Computed values

We ran PBEsol+DMFT on TiSe (titanium selenide) (space group P63/mmc, #194) (under uniaxial strain of +0.5% in the [0001] direction) and found that its largest lasting magnetic moment of any d shell in the paramagnetic regime is 0.176 μB, its instantaneous d-shell moment (maximum over sites) is 1.650 μB and its quasiparticle mass renormalisation is 1.286.